Simulation summary

[DFT (PBEsol)] HfSe (P63/mmc): electrical resistivity at 300 K = 24.2 uOhm cm
[DFT (r2SCAN)] Pt1 Si1 Th1 (I41md): electrical resistivity at 300 K = 108.6 uOhm cm